DFT results

- α-cristobalite SiO2(101) surface with 4.9 single silanol groups per nm², Co atom (in C2CoNO3; bonded to N and 2 C, and to O of the surface) of the adsorbed product of the step Co(CO)3(NO) → Co(CO)2(NO)* + CO, at a coverage of 0.61/nm²: r2SCAN on r2SCAN+rVV10 geometries (remark: the product may have lower forms) Bader charge of Co (ground state) 0.75 e, Bader charge of Co (with the core hole, counting its charge) 0.66 e, adsorbate's gain of Bader electrons with the core hole (which overstates the charge transfer) 0.10
- 4H-SiC(11-20), clean before adsorbing 22.4 O nm⁻², periodic surface cell, 1.07 nm² in area: HSE06//r2SCAN+rVV10 (remark: a lower structure may exist; a rebuilt layer, which a real surface needn't reach; r2SCAN+rVV10 missed its lab check on level shifts) shift of the vacuum level from the unmodified surface (against the potential deep in the slab) 1.65 eV